* w-aluminum nitride, Be–Si defect pair (Be_Al–Si_Al), charge 0, atom: N with 1 Si at 1.74 Å, 2 Al at 1.91 to 1.92 Å and 1 Be at 2.01 Å, 1.7 Å from the defect: PBEsol ΔSCF on r2SCAN geometries (remark: such values missed their lab check) N 1s XPS chemical shift relative to the defect-free host 0.19 eV